Within DFT-PBEsol, B diffusion along the Σ5 (001) twist grain boundary in bcc W (remark: the same calculation in r2SCAN missed its lab check) is found to have a segregation energy from its most stable site in bulk W (negative if bound) of -4.32 eV.